formula & space group & functional & unscreened Drude plasma energy [eV] & smallest principal value of unscreened ħω_p [eV] & lowest-energy plasmon [eV] & plasmonic figure of merit −ε′/ε″ at 633 nm & solar energy absorption of an opaque layer [%] & VLT (10 nm film) [%] \\
\hline
orthorhombic Ga4Y2La & Immm & r2SCAN & 2.84 & 2.07 & 13.34 & 0.09 & 51 & 35 \\